Computed values

Task: estimate the r2SCAN meta-GGA result for Y2Fe2Rh2IrB4 in Fmmm.
Answer: formation energy from the elements -0.60 eV per atom

Task: estimate the r²SCAN+rVV10 result for C3H7N3O3S in P21/c.
Answer: formation energy from the elements -0.45 eV per atom

Q: What does r2SCAN meta-GGA give for Ba3Cu2 in P-3m1, No. 164?
A: The formation energy from the elements is 0.08 eV per atom.

Task: estimate the r2SCAN meta-GGA result for WGa4 in Im-3m, No. 229.
Answer: formation energy from the elements -0.09 eV per atom

Q: What does r2SCAN meta-GGA give for BaTmPuO6 in P-31c?
A: The formation energy from the elements is -3.07 eV per atom.

Q: What does r²SCAN+U give for La3NiAl2O9 in P321, No. 150?
A: The formation energy from the elements is -3.29 eV per atom.

Q: What does r2SCAN meta-GGA give for Ba2Pt5Ga4 in Fmmm, No. 69?
A: The formation energy from the elements is -0.88 eV per atom.

Q: What does r2SCAN meta-GGA give for ScMg14Zr in P4/mmm, No. 123?
A: The formation energy from the elements is 0.02 eV per atom.

Q: What does r2SCAN meta-GGA give for Li2CuN in Pnma, No. 62?
A: The formation energy from the elements is -0.37 eV per atom.

Q: What does r2SCAN meta-GGA give for ScTi4Fe5 in P4/mmm?
A: The formation energy from the elements is -0.15 eV per atom.

Task: estimate the r2SCAN meta-GGA result for Mg6Ir5In in Cmmm, No. 65.
Answer: formation energy from the elements -0.33 eV per atom

Q: What does r2SCAN meta-GGA give for Zr3InN in C2/m, No. 12?
A: The formation energy from the elements is -0.99 eV per atom.